First-principles data

| crystal | symmetry | functional | shear modulus [GPa] | Young's modulus [GPa] | Poisson ratio | density [g/cm³] | hydrostatic bulk modulus [GPa] | universal anisotropy index |
|---|---|---|---|---|---|---|---|---|
| Sc3Ru4Ga | P4/mmm | DFT-r2SCAN | 68.5 | 180 | 0.32 | 8.10 | 163 | 0.11 |
| Ti4ZnSnN2 | P-6m2 | DFT-r2SCAN | 95.0 | 236 | 0.24 | 6.14 | 153 | 0.02 |
| La2Ni4Si3P | P4mm | DFT-r2SCAN | 70.8 | 179 | 0.26 | 6.51 | 123 | 0.36 |
| K4ZnP2 | R-3m | r²SCAN+rVV10 | 9.0 | 23.3 | 0.30 | 2.01 | 19.4 | 1.6 |